First-principles data

Task: estimate the r²SCAN + T-matrix and Boltzmann transport result for Pb on C's site in 4H-SiC (space group P63mc) (4H polytype, hexagonal (h) C site, neutral, 1e20 defects/cm³, averaged over directions) (remark: this method missed its lab check).
Answer: phonon thermal conductivity at 200 K 159 W/(m·K), phonon thermal conductivity at 400 K 101 W/(m·K) and phonon thermal conductivity at 600 K 76.3 W/(m·K)

Task: estimate the r²SCAN + T-matrix and Boltzmann transport result for O_N in AlN (q = -1, O relaxed off-site, no electron–phonon scattering, defect density 1e20 cm⁻³, isotropic average) (remark: this method missed its lab check on dopants that give free carriers; the defect's scattering is probably a little low).
Answer: phonon thermal conductivity at 200 K 151 W/(m·K), phonon thermal conductivity at 400 K 98.9 W/(m·K) and phonon thermal conductivity at 600 K 74.1 W/(m·K)

Q: What does r²SCAN + T-matrix and Boltzmann transport give for Fe_Ge in zinc blende GeSi (modeled as ordered, uncharged defects at 1E20/cm³) (remark: this method missed its lab check; the real, disordered material conducts heat much less well)?
A: The phonon thermal conductivity at 200 K is 119 W/(m·K), the phonon thermal conductivity at 400 K is 67.0 W/(m·K) and the phonon thermal conductivity at 600 K is 47.2 W/(m·K).

Q: What does PBEsol (partly with r²SCAN force constants) + T-matrix and Boltzmann transport give for vanadium on the Mg site in MgO (neutral defect with 3 unpaired electrons, concentration 1 × 10²⁰ cm⁻³) (remark: the same calculation in r2SCAN missed its lab check; leaves out scattering by the defect's spin or reorientation)?
A: The phonon thermal conductivity at 200 K is 75.4 W/(m·K), the phonon thermal conductivity at 400 K is 35.8 W/(m·K) and the phonon thermal conductivity at 600 K is 22.7 W/(m·K).

Q: What does HSE06 (partly with r²SCAN force constants) + T-matrix and Boltzmann transport give for Sb on B's site in zinc-blende BP (space group F-43m) (charge +1, 1 unpaired electron, no free-carrier scattering, 1e20 defects/cm³) (remark: the same calculation in r2SCAN missed its lab check on dopants that give free carriers; leaves out scattering by the defect's spin or reorientation; from a small supercell, whose images affect the defect strongly)?
A: The phonon thermal conductivity at 200 K is 193 W/(m·K), the phonon thermal conductivity at 400 K is 117 W/(m·K) and the phonon thermal conductivity at 600 K is 90.4 W/(m·K).

Q: What does HSE06 (partly with r²SCAN force constants) + T-matrix and Boltzmann transport give for P_O in β-Ga2O3 (threefold-coordinated O site with two tetrahedral Ga neighbors, +1 charge state, P displaced off-site, free-carrier scattering neglected, defect concentration 1×10²⁰ cm⁻³, directionally averaged) (remark: the same calculation in r2SCAN missed its lab check on dopants that give free carriers; the defect's scattering is probably a little low)?
A: The phonon thermal conductivity at 200 K is 20.1 W/(m·K), the phonon thermal conductivity at 400 K is 10.0 W/(m·K) and the phonon thermal conductivity at 600 K is 6.84 W/(m·K).

Task: estimate the PBEsol (partly with r²SCAN force constants) + T-matrix and Boltzmann transport result for Ta_In in InP (neutral defect with 2 unpaired electrons, concentration 1 × 10²⁰ cm⁻³) (remark: the same calculation in r2SCAN missed its lab check; leaves out scattering by the defect's spin or reorientation; from a small supercell, whose images affect the defect strongly).
Answer: phonon thermal conductivity at 200 K 42.2 W/(m·K), phonon thermal conductivity at 400 K 22.2 W/(m·K) and phonon thermal conductivity at 600 K 14.3 W/(m·K)

Task: estimate the HSE06 (partly with r²SCAN force constants) + T-matrix and Boltzmann transport result for Ti_C in cubic diamond (C) (neutral point defects, number density 1·10²⁰ cm⁻³) (remark: the same calculation in r2SCAN missed its lab check; from a small supercell, whose images affect the defect strongly).
Answer: phonon thermal conductivity at 200 K 1170 W/(m·K), phonon thermal conductivity at 400 K 493 W/(m·K) and phonon thermal conductivity at 600 K 416 W/(m·K)

Task: estimate the PBEsol (partly with r²SCAN force constants) + T-matrix and Boltzmann transport result for Sn_Ga in GaSb (defect charge +1, concentration 1e20 cm⁻³, carrier-phonon scattering not included) (remark: the same calculation in r2SCAN missed its lab check on dopants that give free carriers; the defect's scattering is probably a little low; the host's gap nearly or wholly closes in this functional).
Answer: phonon thermal conductivity at 200 K 35.3 W/(m·K), phonon thermal conductivity at 400 K 17.3 W/(m·K) and phonon thermal conductivity at 600 K 10.7 W/(m·K)

Task: estimate the PBEsol (partly with r²SCAN force constants) + T-matrix and Boltzmann transport result for Te_Si in Si (net charge +1, 1 unpaired e⁻, 1E20 defects/cc, free-carrier scattering omitted) (remark: the same calculation in r2SCAN missed its lab check on dopants that give free carriers; leaves out scattering by the defect's spin or reorientation; from a small supercell, whose images affect the defect strongly; sensitive to a small gap between the defect's levels).
Answer: phonon thermal conductivity at 200 K 74.0 W/(m·K), phonon thermal conductivity at 400 K 43.0 W/(m·K) and phonon thermal conductivity at 600 K 30.9 W/(m·K)

Q: What does PBEsol (partly with r²SCAN force constants) + T-matrix and Boltzmann transport give for Ca_Ga in GaN (defects of charge -1 at 1×10²⁰ cm⁻³, no scattering by free electrons or holes, mean over crystal directions) (remark: the same calculation in r2SCAN missed its lab check on dopants that give free carriers; the defect's scattering is probably a little low)?
A: The phonon thermal conductivity at 200 K is 182 W/(m·K), the phonon thermal conductivity at 400 K is 101 W/(m·K) and the phonon thermal conductivity at 600 K is 70.8 W/(m·K).

Task: estimate the HSE06 (partly with r²SCAN force constants) + T-matrix and Boltzmann transport result for Er on In's site in bixbyite In2O3 (space group Ia-3) (C2-symmetric In site, neutral, 1e20 defects/cm³) (remark: the same calculation in r2SCAN missed its lab check).
Answer: phonon thermal conductivity at 200 K 20.5 W/(m·K), phonon thermal conductivity at 400 K 8.98 W/(m·K) and phonon thermal conductivity at 600 K 6.06 W/(m·K)